{"formula": "Mg diffusion along the Σ5(210)[001] STGB in fcc Cu", "xc": "r²SCAN", "remark": "this method missed its lab check", "migration barrier of the pair of substitutional Mg and a vacancy on Cu sites (along [001]) [eV]": 1.33, "migration barrier of the pair of substitutional Mg and a vacancy on Cu sites (along [1-20]) [eV]": 1.33, "migration barrier of the Mg interstitial or interstitialcy (along [001]) [eV]": 1.43}
{"formula": "the gas-phase dissociation SbH2(OSiMe3) → SbH2 + OSiMe3", "xc": "CCSD(T)//ωB97X-D3(BJ)", "remark": "not checked against measurements", "bond dissociation energy at 0 K [eV]": 3.52}
{"formula": "perovskite SrZrO3 with 1 Y for Zr and 1 F for O in 8 formula units", "case": "lowest arrangement found, stress-free, space group P1, pseudocubic axes a ≤ b ≤ c, single domain at 0 K and fixed strain", "xc": "r²SCAN+rVV10 with PBEsol's Born charges and ε∞", "remark": "this method missed its lab check; the cell is polar, so this may be a frozen ferroelectric's response", "mean static permittivity": 32.0, "static permittivity along a": 35.7, "static permittivity along b": 29.9, "static permittivity along c": 30.4}
{"formula": "c-[C(C(CH)(CH₃))CHCHC(CH₃)(O)CHCH]* + O* → c-[C(C(CH)(CH₃))CCHC(CH₃)(O)CHCH]* + OH* on Ru(10-11)", "xc": "rev-vdW-DF2", "remark": "not checked against measurements", "reaction energy (each species adsorbed separately) [eV]": 0.21}